Calculated properties

formula; space group; functional; remark; E_f [eV atom⁻¹]; measured
hexagonal Ru2SrO6; P63/mcm, No. 193; N12; -; -1.39; -
hexagonal ZnAuHf4C2; P-6m2, No. 187; DFT-r2SCAN; -; -0.75; -
In4Al2P3As3; P3m1; DFT-HSE06; -; -0.43; -
MgPb3S3Se; R3m; DFT-PBEsol; -; -0.73; -
CaTeO3; P21/c; DFT-r2SCAN; doubtful: it includes the strain energy of another functional's geometry; -2.13; CaTeO3 (phase not stated): formation enthalpy = -1123 kJ/mol
monoclinic Mn2BeMgTe4; Cm, No. 8; SevenNet-l3i5 (machine-learned potential); doubtful; -0.34; -
tetragonal lutetium niobate; I41/amd, No. 141; SCAN; -; -3.36; -
monoclinic Au9CoAg2; C2/m, No. 12; DFT-PBEsol; -; 0.04; -
rhombohedral MoMgN2; R-3m, No. 166; DFT-PBEsol; -; -0.79; -
trigonal Cd3BeMg2Te6; P3m1, No. 156; DFT-PBEsol; -; -0.47; -
trigonal ZrS2O6; P-3m1, No. 164; DFT (LDA); -; -2.20; -
cubic SnRu2Zr; Fm-3m, No. 225; WC; -; -0.60; -